Crystal & Space group & System & Functional & Result \\
\hline
IrSb & P63/mmc, no. 194 & - & DFT (r2SCAN) & shear modulus G 68 GPa; modulus of elasticity 182 GPa \\
NaBaHfTaO6 & F-43m & - & hybrid DFT (HSE06) & mean atomic volume 13.5 Å3/atom \\
MnSiN2 & Pna21 & - & DFT (r2SCAN) & bulk modulus K 193 GPa \\
YThCo10 & Cmmm, no. 65 & dilute solid solution of copper & DFT (r2SCAN) & dissolution energy of copper -0.27 eV; E_sol(Cu) at the solubility limit -0.13 eV; volume change per Cu solute atom 1.3 Å³; change in heat of solution ΔH_sol on going from the elemental reference to saturation 0.14 eV \\
NaCaHO & P4/nmm, no. 129 & - & r2SCAN+rVV10 & shear modulus G 46 GPa; modulus of elasticity 108 GPa \\
Ni21B6Sb2 & Fm-3m & (100) surface & DFT (r2SCAN) & H2O adsorption energy ΔE_ads in the molecular state from r2SCAN -0.61 eV \\
BeSiN2 & P41212, no. 92 & - & hybrid DFT (HSE06) & heat of formation -1.28 eV atom⁻¹ \\
Cs2RbCa2F7 & I4/mmm & - & r2SCAN+rVV10 & heat of formation -3.64 eV atom⁻¹ \\
InZr2AsS2 & P-3m1 & (0001) surface & DFT (r2SCAN) & work function φ 3.30 eV \\
Li3HfSnN3 & P3m1, no. 156 & - & r2SCAN+rVV10 & mean atomic volume 11.9 Å3/atom \\
Be3GePN5 & C2, no. 5 & - & DFT (r2SCAN) & ρ 4.00 g cm⁻³; E_hull (compound itself excluded from the hull) 18 meV per atom; E_coh 5.25 eV atom⁻¹ \\
RbNaTa2O6 & P4/mmm, no. 123 & - & DFT (r2SCAN) & theoretical direct band gap 2.81 eV \\